Simulation summary

With r2SCAN meta-GGA, we obtain for Se on the B site (Se(B)) in cobalt aluminum boride (Co20Al3B6) in #225 (sublattice concentration 1/6) a mean density of states in a window of roughly ±0.4 eV centred on EF of 0.825 states/eV per atom, a DOS spin polarization near EF of -54.17 % and a maximum site-projected spin moment of 1.640 μB.
Calculations on intermetallic Ca2Pt2Cd in #71 with BEEF-vdW (remark: doubtful: it includes the strain energy of another functional's geometry) yield a formation energy per atom of -0.80 eV atom⁻¹.
Calculations on the (110) surface of ZrPdIn2 in Cmcm (8.1 Å film) with r2SCAN+rVV10 yield a computed band gap of 0.00 eV.
With DFT (PBEsol), we obtain for the (11-20) face of In4AlAs3Sb2 in #160 (4.4 Å slab) a valence band maximum below the vacuum level of 5.10 eV.
Calculations on HfZr3N4O2 in #38 with HSE06 hybrid DFT yield a formation energy per atom of -2.35 eV atom⁻¹.
With DFT-LDA, we obtain for magnesium indium nitride (Mg2InN) in #166 (remark: doubtful) a mean density of states in a window of roughly ±0.4 eV centred on EF of 0.235 states/eV per atom.
Calculations on the (110) face of intermetallic YAuAgAl in #216 (9.5 Å slab) with optB88-vdW yield a work function Φ of 3.48 eV.
With DFT (PBEsol), we obtain for intermetallic CoPt5Ni4 in #123 a volume per atom of 12.9 A^3/atom.
With DFT (PBEsol), we obtain for ZnYInGeN4 in #5 a median of the optical transition energies of 5.584 eV and an energy relative to the composition-weighted average of ZnY2GeN4 and ZnIn2GeN4 in their I-42m forms of -12.35 meV per atom.
With SOGGA, we obtain for a neutral Sb monovacancy (V(Sb)) (site 4 of 4) in Al8PAs3Sb4 in #6 (supercell of 32 atoms) (remark: doubtful) a total spin magnetic moment of the cell of 0.055 μB and a maximum site-projected spin moment of 0.004 μB.
Calculations on intermetallic V2Ir3Zn in #123 with r2SCAN meta-GGA yield a volume per atom of 13.7 A^3/atom.
Calculations on Sc on the Ti site (Sc(Ti)) in gamma-CuTi-type TiAg (sublattice concentration 1/16) with PBEsol+DMFT yield a maximum long-time d-shell magnetic moment in the paramagnetic phase of 0.087 μB and a largest instantaneous d-shell magnetic moment of 1.678 μB.
With vdW-DF-cx, we obtain for Rh on the Mg site (Rh(Mg)) (4-fold site) in magnesium niobium oxide (Mg3Nb6O11) in #164 (sublattice concentration 1/6) a total spin magnetic moment of the cell of 2.984 μB and a maximum site-projected spin moment of 1.852 μB.
Calculations on the (11-20) face of BeZn3S2Se2 in #160 (3.8 Å slab) with DFT (PBEsol) yield an electron affinity χ of 3.12 eV.
With DFT (PBEsol), we obtain for the (010) face of lead telluride (PbTe2) in #58 (11.8 Å slab) an electron affinity χ of 4.14 eV.
Calculations on Cd on the Bi site (Cd(Bi)) in Bi2Se3O10 in #15 (sublattice concentration 1/4) with DFT (PBEsol) yield a substitution energy E_sub of 2.12 eV.